rev-vdW-DF2//r2SCAN+rVV10 gives the reaction O-Ru(C5H5)(CO)2* + H2O → O-Ru(OH)(CO)2* + CpH (co-reactant's ligand exchange; following O-H* + RuCpEt(CO)2 → O-Ru(C5H5)(CO)2* + C2H6; the grafted Ru is bonded to one O of the surface) on α-cristobalite SiO2(101) with 4.9 single silanols per nm² (1.63 nm² cell) (remark: not checked against measurements) an adsorption energy before reaction (negative if bound) of -0.63 eV, a reaction energy from separated reactants to separated products of 2.26 eV, an E_rxn at the most stable site found (separated products vs. separated reactants) of 1.50 eV, a product-complex energy relative to the separated reactants (products adsorbed, not yet desorbed) of 0.59 eV and a desorption energy of the gas-phase product of 1.67 eV.